Simulation summary

* a-In-Ga-O (In:Ga = 1:5) containing an H_i defect, structure 5, 180 atoms per cell: HISS + transition-state theory with r2SCAN prefactors (remark: a learned potential made the glass; the activation energy is too high, to judge by measurements) base-10 logarithm of the defect diffusivity in cm²/s at 100 °C in the +1 charge state -20.0, base-10 logarithm of the defect diffusivity in cm²/s at 200 °C in the +1 charge state -15.9, base-10 logarithm of the defect diffusivity in cm²/s at 300 °C in the +1 charge state -13.2, base-10 logarithm of the defect diffusivity in cm²/s at 400 °C in the +1 charge state -11.4
* an O vacancy in amorphous In-Ga-Zn oxide (In:Ga:Zn = 4:2:3), 168-atom sample no. 1: DD-PBE0 + transition-state theory with r2SCAN prefactors (remark: a learned potential made the glass; not checked against measurements) base-10 logarithm of the defect diffusivity in cm²/s at 100 °C in the +2 charge state -22.1, base-10 logarithm of the defect diffusivity in cm²/s at 200 °C in the +2 charge state -17.4, base-10 logarithm of the defect diffusivity in cm²/s at 300 °C in the +2 charge state -14.3, base-10 logarithm of the defect diffusivity in cm²/s at 400 °C in the +2 charge state -12.2
* interstitial H in amorphous InGaZnO4 of low density (5.24 g/cm³), 168-atom sample no. 4: DD-PBE0 + transition-state theory with r2SCAN prefactors (remark: a learned potential made the glass; the activation energy is too high, to judge by measurements; the highest saddle's energy is only estimated) log10 of the defect diffusion coefficient in cm²/s at 100 °C, with the Fermi level at the CBM and trapping at charge -1 -24.7, log10 of the defect diffusion coefficient in cm²/s at 200 °C, with the Fermi level at the CBM and trapping at charge -1 -20.1, log10 of the defect diffusion coefficient in cm²/s at 300 °C, with the Fermi level at the CBM and trapping at charge -1 -17.0, log10 of the defect diffusion coefficient in cm²/s at 400 °C, with the Fermi level at the CBM and trapping at charge -1 -14.8
* H interstitial in amorphous In-Ga-Zn-O (In:Ga:Zn = 1:3:6), structure 7, 154 atoms per cell: HSE06 (relaxed in HSE06) + transition-state theory with r2SCAN prefactors (remark: a learned potential made the glass; the activation energy is too high, to judge by measurements) log10 of the defect diffusion coefficient in cm²/s at 100 °C, with the Fermi level at the CBM and trapping at charge -1 -16.7, log10 of the defect diffusion coefficient in cm²/s at 200 °C, with the Fermi level at the CBM and trapping at charge -1 -13.5, log10 of the defect diffusion coefficient in cm²/s at 300 °C, with the Fermi level at the CBM and trapping at charge -1 -11.3, log10 of the defect diffusion coefficient in cm²/s at 400 °C, with the Fermi level at the CBM and trapping at charge -1 -9.8
* a-Ga-Zn-O (Ga:Zn = 1:1) containing an H_i defect, structure 1, 162 atoms per cell: HSE06 (relaxed in HSE06) + transition-state theory with r2SCAN prefactors (remark: a learned potential made the glass; the activation energy is too high, to judge by measurements) base-10 logarithm of the defect diffusivity in cm²/s at 100 °C in the +1 charge state -18.0, base-10 logarithm of the defect diffusivity in cm²/s at 200 °C in the +1 charge state -14.3, base-10 logarithm of the defect diffusivity in cm²/s at 300 °C in the +1 charge state -11.9, base-10 logarithm of the defect diffusivity in cm²/s at 400 °C in the +1 charge state -10.2
* O vacancy in amorphous In–Ga–Zn–O with a cation ratio In:Ga:Zn of 3:2:1, structure 8, 174 atoms per cell: HISS + transition-state theory with r2SCAN prefactors (remark: a learned potential made the glass; not checked against measurements) log10 of the defect diffusion coefficient in cm²/s at 100 °C, with the Fermi level at the CBM and trapping at charge 0 -28.6, log10 of the defect diffusion coefficient in cm²/s at 200 °C, with the Fermi level at the CBM and trapping at charge 0 -22.7, log10 of the defect diffusion coefficient in cm²/s at 300 °C, with the Fermi level at the CBM and trapping at charge 0 -18.8, log10 of the defect diffusion coefficient in cm²/s at 400 °C, with the Fermi level at the CBM and trapping at charge 0 -16.1
* V_O in amorphous Ga-Zn-O (Ga:Zn = 2:1 at. ratio), structure 6, 168 atoms per cell: HSE06 + transition-state theory with r2SCAN prefactors (remark: a learned potential made the glass; not checked against measurements) log10 of the defect diffusion coefficient in cm²/s at 100 °C, with the Fermi level at the CBM and trapping at charge 0 -33.8, log10 of the defect diffusion coefficient in cm²/s at 200 °C, with the Fermi level at the CBM and trapping at charge 0 -26.6, log10 of the defect diffusion coefficient in cm²/s at 300 °C, with the Fermi level at the CBM and trapping at charge 0 -21.8, log10 of the defect diffusion coefficient in cm²/s at 400 °C, with the Fermi level at the CBM and trapping at charge 0 -18.5
* missing oxygen atom in the amorphous In2O3 network, structure 6, 180 atoms per cell: HISS + transition-state theory with r2SCAN prefactors (remark: a learned potential made the glass; not checked against measurements; corrected for the glass's own relaxation) base-10 logarithm of the defect diffusivity in cm²/s at 100 °C in the +2 charge state -17.4, base-10 logarithm of the defect diffusivity in cm²/s at 200 °C in the +2 charge state -14.0, base-10 logarithm of the defect diffusivity in cm²/s at 300 °C in the +2 charge state -11.8, base-10 logarithm of the defect diffusivity in cm²/s at 400 °C in the +2 charge state -10.2